First-principles data

At the DFT-r2SCAN level, Ta7W (space group Cmmm) shows a N(E) within ~0.2 eV of E_F of 1.151 states/eV per atom. At the DFT-HSE06 level, PbNb6O16 (space group Amm2) shows a calculated direct band gap of 3.473 eV. At the DFT-PBEsol level, Na2TaBr6 (space group Fm-3m) shows a formation energy of -1.2 eV/atom. According to SevenNet-0 (machine-learned potential), PbMg2SeTe2 (space group P3m1) has a lowest Γ-point phonon frequency excluding acoustic modes (imaginary reported as negative) of 22.08 1/cm. According to r2SCAN+D3(BJ), In2Te2S3 (space group C2/m) has an orientationally averaged effective hole mass (harmonic average) of 0.246 m0. At the PET-OMat-S (machine-learned potential) level, LaFe2BiO6 (space group R-3) (remark: not the ground state) shows a modulus of rigidity (Hill average) of 46.26 GPa, a Hill-averaged Young's modulus of 123.0 GPa, a stiffness matrix element C11 of 208.8 GPa, a stiffness matrix element C12 of 101.3 GPa, a stiffness matrix element C13 of 74.65 GPa and a stiffness matrix element C33 of 172.4 GPa. At the DFT-r2SCAN level, V5B6 (space group Cmmm) shows a volume per atom of 9 Å^3/atom. At the PET-OMat-S (machine-learned potential) level, Ir2AlB (space group Cmcm) shows an incompressibility of 251 GPa.